DFT results

Task: estimate the MS1 result for Mo2STe3 (space group P3m1) (P3m1 order with 18% unlike pairs) (remark: doubtful: it includes the strain energy of another functional's geometry).
Answer: total energy with respect to the P3m1 configuration with 22% unlike-atom pairs 0.092 meV/atom